| Formula | Space group | Method | Result |
|---|---|---|---|
| Zn2Rh4MnHf | P4/mmm | DFT (r2SCAN) | average volume of hafnium atoms by Bader partitioning 11.9 Å3; average volume of manganese atoms by Bader partitioning 10.4 Å3; average volume of rhodium atoms by Bader partitioning 17.5 Å3; average volume of zinc atoms by Bader partitioning 11.3 Å3 |
| SrCuThSe4 | P21/m | r2SCAN+rVV10 | average volume of strontium atoms by Bader partitioning 19.1 Å3; average volume of copper atoms by Bader partitioning 13.4 Å3; average volume of thorium atoms by Bader partitioning 21.3 Å3; average volume of selenium atoms by Bader partitioning 29.8 Å3 |
| InSrBa3 | C2/m | DFT (r2SCAN) | average volume of barium atoms by Bader partitioning 44.9 Å3; average volume of strontium atoms by Bader partitioning 70.4 Å3; average volume of indium atoms by Bader partitioning 60.0 Å3 |
| HgNa6F12 | R-3 | DFT (r2SCAN) | average volume of sodium atoms by Bader partitioning 8.2 Å3; average volume of mercury atoms by Bader partitioning 14.6 Å3; average volume of fluorine atoms by Bader partitioning 16.5 Å3 |
| C8H10CdCl2N4 | Pc | r2SCAN+rVV10 | average volume of cadmium atoms by Bader partitioning 18.5 Å3; average volume of carbon atoms by Bader partitioning 9.4 Å3; average volume of nitrogen atoms by Bader partitioning 12.7 Å3; average volume of hydrogen atoms by Bader partitioning 6.3 Å3; average volume of chlorine atoms by Bader partitioning 35.0 Å3 |
| ScY3 | Pmm2 | DFT (r2SCAN) | average volume of yttrium atoms by Bader partitioning 30.8 Å3; average volume of scandium atoms by Bader partitioning 31.4 Å3 |
| C8H6BrNS2 | P21 | r2SCAN+rVV10 | average volume of carbon atoms by Bader partitioning 10.0 Å3; average volume of hydrogen atoms by Bader partitioning 6.2 Å3; average volume of nitrogen atoms by Bader partitioning 15.3 Å3; average volume of sulfur atoms by Bader partitioning 25.5 Å3; average volume of bromine atoms by Bader partitioning 34.2 Å3 |
| BaS3 (barium trisulfide) | Aea2 | r2SCAN+rVV10 | average volume of barium atoms by Bader partitioning 26.6 Å3; average volume of sulfur atoms by Bader partitioning 28.2 Å3 |
| Au3Cs6ClF2 | C2/m | r2SCAN+rVV10 | average volume of cesium atoms by Bader partitioning 37.6 Å3; average volume of gold atoms by Bader partitioning 43.8 Å3; average volume of chlorine atoms by Bader partitioning 36.7 Å3; average volume of fluorine atoms by Bader partitioning 18.8 Å3 |
| Zn4Cu2Pt | I4/mmm | DFT (r2SCAN) | average volume of platinum atoms by Bader partitioning 19.4 Å3; average volume of copper atoms by Bader partitioning 13.9 Å3; average volume of zinc atoms by Bader partitioning 13.6 Å3 |
| SnIn3RhBa | Pmma | DFT (r2SCAN) | average volume of barium atoms by Bader partitioning 28.5 Å3; average volume of rhodium atoms by Bader partitioning 22.1 Å3; average volume of indium atoms by Bader partitioning 26.1 Å3; average volume of tin atoms by Bader partitioning 27.3 Å3 |
| Ce6ZnSi2S14 | P3 | DFT (r2SCAN) | average volume of cerium atoms by Bader partitioning 19.9 Å3; average volume of zinc atoms by Bader partitioning 11.4 Å3; average volume of silicon atoms by Bader partitioning 5.4 Å3; average volume of sulfur atoms by Bader partitioning 27.3 Å3 |
| Al2Zn3Au8 | Cmmm | DFT (r2SCAN) | average volume of gold atoms by Bader partitioning 22.1 Å3; average volume of zinc atoms by Bader partitioning 11.4 Å3; average volume of aluminum atoms by Bader partitioning 6.4 Å3 |
| Zn2Ca5Sb | I4/mcm | DFT (r2SCAN) | average volume of calcium atoms by Bader partitioning 17.9 Å3; average volume of zinc atoms by Bader partitioning 42.6 Å3; average volume of antimony atoms by Bader partitioning 60.3 Å3 |
| AuCdCsTe2 | Cmme | r2SCAN+rVV10 | average volume of cesium atoms by Bader partitioning 40.2 Å3; average volume of cadmium atoms by Bader partitioning 22.4 Å3; average volume of gold atoms by Bader partitioning 31.2 Å3; average volume of tellurium atoms by Bader partitioning 42.4 Å3 |
| Heusler InAg2La | - | DFT (r2SCAN) | average volume of lanthanum atoms by Bader partitioning 21.8 Å3; average volume of silver atoms by Bader partitioning 23.4 Å3; average volume of indium atoms by Bader partitioning 24.7 Å3 |
| Ra2PtCmO6 | Fm-3m | DFT (r2SCAN) | average volume of radium atoms by Bader partitioning 25.3 Å3; average volume of platinum atoms by Bader partitioning 11.9 Å3; average Bader volume of Cm 15.5 Å3; average volume of oxygen atoms by Bader partitioning 12.9 Å3 |
| PuCeNaCl6 | P42nm | r2SCAN+U | average volume of sodium atoms by Bader partitioning 9.6 Å3; average volume of cerium atoms by Bader partitioning 21.3 Å3; average volume of plutonium atoms by Bader partitioning 23.8 Å3; average volume of chlorine atoms by Bader partitioning 36.8 Å3 |
| CrTlAsO6 | C2 | DFT (r2SCAN) | average volume of thallium atoms by Bader partitioning 15.5 Å3; average volume of chromium atoms by Bader partitioning 6.7 Å3; average volume of arsenic atoms by Bader partitioning 5.8 Å3; average volume of oxygen atoms by Bader partitioning 12.0 Å3 |
| AuSc2Y | Immm | DFT (r2SCAN) | average volume of yttrium atoms by Bader partitioning 18.9 Å3; average volume of scandium atoms by Bader partitioning 18.0 Å3; average volume of gold atoms by Bader partitioning 36.4 Å3 |
| MoO2F | Cm | r2SCAN+U | average volume of molybdenum atoms by Bader partitioning 9.6 Å3; average volume of oxygen atoms by Bader partitioning 15.3 Å3; average volume of fluorine atoms by Bader partitioning 14.7 Å3 |
| Cs2Au2TiTe4 | C222 | r2SCAN+rVV10 | average volume of cesium atoms by Bader partitioning 37.4 Å3; average volume of gold atoms by Bader partitioning 28.1 Å3; average volume of titanium atoms by Bader partitioning 12.0 Å3; average volume of tellurium atoms by Bader partitioning 40.7 Å3 |
| SnAlZn2Sr | I4mm | DFT (r2SCAN) | average volume of strontium atoms by Bader partitioning 19.9 Å3; average volume of zinc atoms by Bader partitioning 21.4 Å3; average volume of aluminum atoms by Bader partitioning 16.3 Å3; average volume of tin atoms by Bader partitioning 33.7 Å3 |
| Ga8Fe4Ca | I4/mmm | DFT (r2SCAN) | average volume of calcium atoms by Bader partitioning 12.8 Å3; average volume of iron atoms by Bader partitioning 13.2 Å3; average volume of gallium atoms by Bader partitioning 16.2 Å3 |
| Al6Zn2Rh | P-62m | DFT (r2SCAN) | average volume of rhodium atoms by Bader partitioning 30.5 Å3; average volume of zinc atoms by Bader partitioning 22.1 Å3; average volume of aluminum atoms by Bader partitioning 10.4 Å3 |
| CoSrSi2 | Cmcm | DFT (r2SCAN) | average volume of strontium atoms by Bader partitioning 18.8 Å3; average volume of cobalt atoms by Bader partitioning 15.3 Å3; average volume of silicon atoms by Bader partitioning 19.2 Å3 |
| Pd3Pt7Cu2 | P2/m | DFT (r2SCAN) | average volume of palladium atoms by Bader partitioning 14.4 Å3; average volume of platinum atoms by Bader partitioning 16.2 Å3; average volume of copper atoms by Bader partitioning 11.1 Å3 |
| Fe5VZr2B2 | P4/mbm | DFT (r2SCAN) | average volume of zirconium atoms by Bader partitioning 12.4 Å3; average volume of vanadium atoms by Bader partitioning 11.0 Å3; average volume of iron atoms by Bader partitioning 12.8 Å3; average volume of boron atoms by Bader partitioning 9.3 Å3 |
| NiTlTeO6 | P42nm | r2SCAN+U | average volume of thallium atoms by Bader partitioning 14.5 Å3; average volume of nickel atoms by Bader partitioning 8.3 Å3; average volume of tellurium atoms by Bader partitioning 8.8 Å3; average volume of oxygen atoms by Bader partitioning 12.6 Å3 |
| Sc3Cu2In | P4/mmm | DFT (r2SCAN) | average volume of scandium atoms by Bader partitioning 12.1 Å3; average volume of copper atoms by Bader partitioning 23.0 Å3; average volume of indium atoms by Bader partitioning 30.1 Å3 |
| SnY4AsS2 | Imma | DFT (r2SCAN) | average volume of yttrium atoms by Bader partitioning 16.0 Å3; average volume of tin atoms by Bader partitioning 38.2 Å3; average volume of arsenic atoms by Bader partitioning 33.7 Å3; average volume of sulfur atoms by Bader partitioning 29.5 Å3 |
| TaCr3Cu2S8 | Pm | DFT (r2SCAN) | average volume of copper atoms by Bader partitioning 13.6 Å3; average volume of chromium atoms by Bader partitioning 9.4 Å3; average volume of tantalum atoms by Bader partitioning 12.1 Å3; average volume of sulfur atoms by Bader partitioning 22.9 Å3 |